Computed values

## aqueous Si(OSiH3)2(GeH3)-GeH3, before any attack on the bond shown by the dash
B3LYP-D4/C-PCM results
distance between the central Si and the leaving Ge: 2.393 angstrom

## intermediate in the aqueous oxidation of the Si-Ge bond of Si(OH)3-GeH3 (a cluster model of SiGe) by H2O2, 3 further explicit waters, etchant at 1 mol/L, multistep oxidation; at this point: adduct
B3LYP-D4/C-PCM results
distance between the central Si and the leaving Ge: 2.426 angstrom

## second transition state in the aqueous oxidation of the Si-Ge bond of SiH(SiH3)2-GeH3 (a cluster model of SiGe) by H2O2, 3 further explicit waters, etchant at 1 mol/L, multistep oxidation; at this point: Ge-O forms, Si-Ge breaks, O-O breaks and 2 H transfers
B3LYP-D4/C-PCM results
distance between the central Si and the leaving Ge: 2.579 angstrom
magnitude of the imaginary wavenumber: 305 cm-1

## fourth transition state in the aqueous cleavage of the Si-Ge bond of Si(GeH3)2(OH)-GeH3 (a cluster model of SiGe) by HF2⁻, 3 further explicit waters, etchant at 1 mol/L, associative path; at this point: H transfer
B3LYP-D4/C-PCM results
distance between the central Si and the leaving Ge: 6.010 angstrom
magnitude of the imaginary wavenumber: 799 cm-1